CuNa4KP2 [R-3m, no. 166] | r²SCAN | energy of formation: -0.45 eV per atom
Cu2MoO4 [P4/nbm] | r²SCAN | energy of formation: -1.33 eV per atom
Cd7PdCl12F6 [P312] | HSE06+D3 | energy of formation: -1.48 eV per atom
m-TaS3 | r2SCAN+rVV10 | energy of formation: -0.96 eV per atom
SnThNTe2 [P4/nmm, no. 129] | r2SCAN+rVV10 | energy of formation: -0.93 eV per atom
V2O5 [C2/m, no. 12] | r2SCAN+U+rVV10 | energy of formation: -2.23 eV per atom [measured: V2O5 (Pmmn): formation enthalpy -373 kcal/mol (298 K)]
Mg3P2O8 [P21/c, no. 14] | r²SCAN | energy of formation: -2.82 eV per atom [measured: Mg3P2O8 (farringtonite, P21/c): formation enthalpy -3780.7 kJ/mol (298 K)]
GeSiO4 [P21, no. 4] | r²SCAN | energy of formation: -2.37 eV per atom